Computed values

BaGe₂Ru₂ (Fddd, orthorhombic) | r²SCAN | average volume per atom 21.6 A^3/atom